Simulation summary

* clean Ta(110) surface, N atom (bonded to 2 C, and to 2 Ta of the surface) of intact adsorbed pyridine, coverage 0.81 × 10¹⁴ cm⁻²: r2SCAN+rVV10 shortest bond length N-C 1.40 Å, longest bond length N-C 1.45 Å, shortest bond length N-Ta (to the surface) 2.03 Å, longest bond length N-Ta (to the surface) 2.29 Å, height above the adsorbate-free surface's top heavy atom 1.6 Å
* bare β-Ga2O3(010), N atom (in C4H12N2Si; bonded to 2 C and Si, and to Ga of the surface) of reacted SiH(NMe2)3 (split into C4H12N2Si (on Ga and O), H (on Ga) and C2H6N (on Ga)), coverage 0.73 per nm²: r2SCAN+rVV10 (remark: the surface is metastable, as it has a lower form; other products may be lower) shortest bond length N-C 1.49 Å, longest bond length N-C 1.50 Å, bond length N-Si 1.81 Å, bond length N-Ga (to the surface) 1.99 Å, height above the adsorbate-free surface's top heavy atom 1.5 Å
* β-Si3N4(0001) with 6.0 OH and 6.0 NH per nm², N atom (in C12H33HfN4; bonded to 2 C and Hf; one of 3 alike) of reacted Hf(NEtMe)4 (turned into C12H33HfN4 (with H from the slab, on O)), coverage 0.67 per nm²: r2SCAN+rVV10 (remark: the surface is metastable, as it has a lower form; other products may be lower) shortest bond length N-C 1.45 Å, longest bond length N-C 1.46 Å, bond length N-Hf 2.02 Å, height above the adsorbate-free surface's top heavy atom 2.8 Å